Computed values

Q: What does r2SCAN give for an In atom (neighbours O at 2.11, 2.12 and 2.18 Å; nearest metal Zn at 2.85 Å; 1.72 Å from the defect) with the most spin in its sphere at an O vacancy holding one H (charge 0; as H on metal; the missing O was bonded to 1 In and 2 Zn; nearest metals In at 1.7 Å, Zn at 2.2 Å, Zn at 2.5 Å, Zn at 2.6 Å and Zn at 3.1 Å) in amorphous indium zinc oxide with an atomic In:Zn ratio of 1:5 (remark: a learned potential made the glass; this form is never the stable one in HSE06)?
A: The atomic s spin population ρs in the PAW sphere is 0.132 electrons, the p component of the local spin magnetization in the PAW sphere is 0.100 electrons and the spin-up minus spin-down d occupation in the atom's PAW sphere is -0.001 electrons.

Q: What does scalar-relativistic ωB97M-V give for a single gas-phase pair of neutral Pd and Ta atoms (lowest state identified, atoms colliding head-on, vs. initial relative kinetic energy) (remark: not checked against measurements)?
A: The r_min(E = 300 eV) is 0.949 Å, the r_min(E = 1000 eV) is 0.721 Å and the r_min(E = 3000 eV) is 0.532 Å.

Task: estimate the r²SCAN+rVV10 result for Mg-Ta co-doped wurtzite AlN with 8.33% Mg and 4.17% Ta on the cation sites (zero pressure, one Al42Mg4Ta2N48 SQS, single-domain state).
Answer: clamped-ion term e33^(0) -0.45 C/m², e33 − e33^(0), with e33^(0) the clamped-ion term 2.16 C/m² and clamped-ion elastic stiffness constant c33 446 GPa

Q: What does r²SCAN-D4/SMD//B3LYP-D4 give for Ge-Ge bond oxidation by HO2⁻ in water (Ge cluster model Ge(GeH3)3-GeH3) (3 additional explicit water molecules, 1 M etchant, stepwise oxidation) (remark: this method missed its lab check; ωB97M-V's barriers for Ge and SiGe are far above those from measured etch rates)?
A: The overall free-energy barrier ΔG‡ (25 °C, largest climb from the reactants or any earlier minimum) is 79.3 kJ mol⁻¹ and the log10(k_Eyring/s⁻¹) per bond at 25 °C with 1 mol/L etchant is -1.1.

Task: estimate the r²SCAN+rVV10 result for the reaction P=O + HF → P(F)-OH of one molecule with one P=O bond in Si32P4O74 supercell representing PSG with Si/P = 8 (at one 1.46 Å bond picked for a low transition state, with the attacked P bonded to 4 O, and the double bond's O to 1 P, in the product) (remark: the glass is a bond-switching model).
Answer: attacked-P Bader charge 3.80 e, net charge of the double-bond O atom (Bader partitioning) -1.42 e, net Bader charge on the reacting molecule's F -0.82 e and Bader charge of the transferred hydrogen 0.67 e

Task: estimate the rev-vdW-DF2 result for Al(CH3) adspecies on the Al termination of RuAl(100) (remark: this method missed its lab check).
Answer: formation energy relative to Al(s), CH4(g) and H2(g) 1.08 eV

Q: What does r²SCAN + Boltzmann transport (3- and 4-phonon and isotope scattering) give for C (No. 227) (remark: only informally compared with measurements)?
A: The κL (300 K, boundary MFP 20 nm) is 77.8 W/m-K, the κL (300 K, boundary MFP 100 nm) is 313 W/m-K and the κL (300 K, boundary MFP 1000 nm) is 1220 W/m-K.

Task: estimate the PBEsol + Boltzmann transport with a constant relaxation time result for Ba3CrN3 (No. 176) (r2SCAN lattice parameters and atomic positions) (remark: the same calculation in r2SCAN missed its lab check on Hall coefficients for a constant mean free path; the structure isn't fully relaxed; a component's sign depends on the scattering that is assumed; so anisotropic that a polycrystal's value can lie far from the mean; numerically unsure, as it hardly conducts in one direction).
Answer: low-field ordinary Hall constant at 295 K for a field applied along the a direction (positive if hole-like) 12.0 ×10⁻¹⁰ m³/C, weak-field ordinary Hall constant at 295 K for a c-axis field (positive if hole-like) 537 ×10⁻¹⁰ m³/C and direction-averaged initial slope dρ_H/dB of the ordinary Hall resistivity at 295 K (negative if electron-like) 187 ×10⁻¹⁰ m³/C

Task: estimate the PBEsol on r²SCAN geometries result for 1/2[1-11](121) slip in CuAl2 (No. 140) (interplanar spacing 1.17 Å at the slip plane) (remark: not checked against measurements).
Answer: γ_usf, relaxed parallel as well as perpendicular to the slip plane 874 mJ/m²

Q: What does RPBE//rev-vdW-DF2 give for c-[C(CH2CH3)(O)CCHCHCHCH]* + O* → c-[C(CH2CH3)(O)CCCHCHCH]* + OH* on Mo(321)?
A: The reaction barrier referenced to the separately adsorbed reactants is 1.30 eV.

Task: estimate the r2SCAN result for a suspended 0.87 nm diameter [110]-oriented nanowire of CoSi2 (No. 225) (18 atoms/cell, cell formula Co6Si12, 300 K, I ∥ wire axis, site-projected within atomic spheres).
Answer: ballistic conductance projected onto the under-coordinated atoms, normalised to the total 76.0 %

Task: estimate the PBE0-D3(BJ)//ωB97X-D3(BJ) result for the SiCl2 + SiH3 dissociation channel of the isolated Si(SiH3)Cl2 molecule (remark: not checked against measurements).
Answer: 0 K bond dissociation energy 1.70 eV

Task: estimate the DLPNO-CCSD(T)/CBS//B3LYP-D4 plus ωB97M-V/SMD solvation with no outer waters result for the reaction [TaO(OH)4(H2O)]⁻ + C2H4O2 ⇌ [Ta(C2H3O2)(OH)5]⁻ + H2O in aqueous solution (ligand, in any protonation state: acetate) (remark: not checked against measurements, and ωB97M-V/SMD's mean absolute error on binding constants is 8.1 log units).
Answer: log K at 25 °C 0.9

Q: What does LAK ΔSCF on r²SCAN geometries give for an O atom (of a hydroxyl; neighbours Zn at 1.97 Å (which has 4 O), In at 2.11 Å (5 O); H at 0.967 Å; 0.97 Å from the defect) at interstitial H (charge +1; as a hydroxyl; nearest metals Zn at 2.5 Å, In at 2.6 Å, Ga at 2.6 Å, In at 3.3 Å and Ga at 3.4 Å) in amorphous In-Ga-Zn-O (In:Ga:Zn = 4:2:3) (remark: a learned potential made the glass; includes a lasting rearrangement of the glass; without the cell's charged background, about 0.2 eV higher per unit of positive charge)?
A: The EB(O 1s) − ⟨EB(O 1s, defect-free film)⟩ is 1.42 eV.

Task: estimate the rev-vdW-DF2 result for SiI2CH3* dissociation into CH3* and SiI2* on Cu(111) (remark: this method missed its lab check; the barrier may be too low, as DFT didn't follow the whole path).
Answer: intrinsic activation energy of the surface step, from the adsorbed reactant 1.39 eV

Q: What does rev-vdW-DF2 give for Mo(CO)2 adspecies on the Si termination of Mo3Si(110)?
A: The net QTAIM charge on the adsorbate is 0.00 e, the adsorbate-induced work function change, one adsorbate per 1.35 nm² is 0.38 eV and the largest harmonic frequency of the adsorbed species is 1947 cm⁻¹.

Task: estimate the ωB97M-V/SMD//B3LYP-D4 result for Zr-O cleavage by aqueous HO2⁻ (O-O bond preserved) in a Zr(OH)3-OZr(OH)3 cluster representing ZrO2 (3 extra explicit H2O, [etchant] = 1 M, incoming ligand coordinates to the metal first) (remark: this method missed its lab check; includes the metal's uptake of water; the metal may hold too few waters; forms with a further bridge, which can be much lower, were left out).
Answer: Gibbs free energy of the fourth transition state (2 H transfers) relative to the separated reactants at 25 °C -89.6 kJ mol⁻¹, Gibbs energy of the fourth intermediate relative to the separated reactants (with the bond whole and a new group other than water on the metal, 25 °C) -134.0 kJ/mol, free energy of TS5 (Zr-O bond breaking) at 25 °C with respect to the separated reactants -82.4 kJ mol⁻¹ and ΔG(separated reactants → product complex) at 25 °C -85.2 kJ mol⁻¹

Q: What does rev-vdW-DF2 give for CNH adsorbed on the Pt(111) surface?
A: The smallest bond length between C of the adsorbate and Pt of the surface is 2.04 Å, the adsorbate C–N bond length is 1.24 Å and the adsorbate N–H bond length is 1.02 Å.

Task: estimate the HSE06+D3(BJ)//r²SCAN+rVV10 result for Ta_6 cluster supported on a WS2 monolayer (most stable cluster geometry obtained, surface reaction not included) (remark: the same calculation in r2SCAN+rVV10 missed its lab check; rests on an intact structure that is metastable against reacting with the surface).
Answer: −E_form per atom of the adsorbed cluster, relative to isolated adatoms (positive = stable) 3.20 eV and cluster binding energy per atom with respect to atoms in vacuum (> 0 if bound) 5.49 eV

Q: What does HSE06 on r²SCAN+rVV10 geometries give for antipolar orthorhombic (Pbca) ZrO2 doped with 3.12 cat.% Mg, charge-compensated by oxygen vacancies on 1.56% of the O sites (in-plane cell vectors of the polar phase's (001) plane scaled by 0% biaxial strain, own orientation of lowest energy, one special quasi-random Zr31MgO63 cell) (remark: not checked against measurements)?
A: The relative energy with respect to the ferroelectric Pca2_1 film is -3.1 meV per formula unit.

Q: What does r2SCAN give for Zn_{i} in c-Si (M_tot = 1 μ_B at q = +1, M_tot = 0 μ_B at q = 0) (remark: such energies were too low in their lab check)?
A: The vertical emission energy for recombination of a conduction band electron with the defect in charge state +1 is 0.37 eV, the optical ionization energy (vertical) for electron detrapping from charge 0 is 0.39 eV, the photon energy of vertical emission on hole capture at charge 0, if radiative is 0.38 eV and the E_abs for hole photoemission to the valence band from q = +1 (vertical) is 0.40 eV.

Q: What does r2SCAN give for Ir_{Si} in zinc-blende GeSi (remark: the spin is unsure)?
A: The number of unpaired electrons per defect of charge +1 is 0.0, the number of unpaired electrons per defect of charge 0 is 1, the number of unpaired electrons per defect of charge -1 is 0.0 and the μ_Ir in the PAW sphere at defect charge state q = 0 is 0.29 μ_B.

Task: estimate the DD-RSH-CAM result for Ar_{i} in rutile TiO2 (No. 136) (remark: the carriers may be the host's own; a lower state may be missing; the guest may have taken a host atom's site; this method missed its lab check).
Answer: upper limit of the stable charge-state range 2 e

Q: What does rev-vdW-DF2 give for Si(CH3)3 adsorbed on the Co(0001) surface?
A: The smallest bond length between Si of the adsorbate and Co of the surface is 2.58 Å and the adsorbate C–Si bond length is 1.91 Å.